Calculated properties

According to r²SCAN+rVV10, PbSc2Te [P-6m2] has a total magnetic moment per atom of 0.00 μ_B/atom. At the rev-vdW-DF2 level, PbI2 [P42/nmc] shows a total magnetic moment per atom of 0.00 μ_B/atom. According to r²SCAN+D4, Cu2S [P4212] has a total magnetic moment per atom of 0.00 μ_B/atom. According to r²SCAN, CsSbO2 [P-4] has a total magnetic moment per atom of 0.00 μ_B/atom. According to r²SCAN+rVV10, WTiS5 [Pmn21] has a total magnetic moment per atom of 0.00 μ_B/atom. At the r²SCAN level, NaP [P212121] shows a total magnetic moment per atom of 0.00 μ_B/atom. At the r²SCAN level, Na2FeInO4 [Pmm2] shows a total magnetic moment per atom of 0.00 μ_B/atom. At the r²SCAN level, SnZn4CsAs2 [P4/mmm] shows a total magnetic moment per atom of 0.00 μ_B/atom. According to r²SCAN+rVV10, ZnLi4Si2 [R-3m] has a total magnetic moment per atom of 0.00 μ_B/atom. According to GGA-PBE, BiYAg2S4 [P3m1] has a total magnetic moment per atom of 0.00 μ_B/atom. At the r²SCAN level, VNbAs [Pnma] shows a total magnetic moment per atom of 0.00 μ_B/atom. At the r²SCAN level, Th3IrGa5 [P-62m] shows a total magnetic moment per atom of 0.00 μ_B/atom.